First-principles data

formula & space group & system & method & work function φ [eV] \\
\hline
(001) GeAsTe$_3$ surface & P2$_1$/m & outermost layer half a layer of As, subsurface 2 Te & r2SCAN+rVV10 & 4.9 \\
(112) Ti$_2$Ni$_2$GaSb surface & I$\bar{4}$2d & outermost layer Ti, subsurface Ti and 2 Ni & r2SCAN & 3.6 \\
α-VIr & Cmmm & (010) surface, ending in half a plane of V over Ir & r2SCAN & 4.0 \\
(101) LaPd$_2$As$_2$ surface & I4/mmm & outermost layer As, subsurface Pd & r2SCAN & 4.7 \\
(110) Co$_{23}$B$_6$ surface & Fm$\bar{3}$m & outermost layer Co, subsurface 4 Co & r2SCAN & 4.7 \\
(110) Nb$_7$Mo surface & P4/mmm & outermost layer Nb$_7$Mo, subsurface Nb$_7$Mo & r2SCAN & 4.5 \\
(10$\bar{1}$0) NbAu$_2$ surface & P6/mmm & outermost layer Au, subsurface Nb & r2SCAN & 5.3 \\
(001) ScMg$_3$Au$_2$ surface & Pmc2$_1$ & outermost layer half a layer of Mg, subsurface Mg and Au & r2SCAN & 3.5 \\
(001) RuSi$_2$ surface & Cmce & outermost layer half a layer of Si, subsurface 2 Ru & r2SCAN & 4.5 \\
Cu2NiMn3O8 & R-3m & (01-12) surface, ending in Cu over Mn2O4 & r2SCAN & 4.8 \\
(110) perovskite-type LaRh$_3$B surface & - & outermost layer half a layer of Rh, subsurface LaRhB & r2SCAN & 3.6 \\
(100) WMo$_2$Al surface & Ama2 & outermost layer Mo, subsurface WMoAl & r2SCAN & 4.1 \\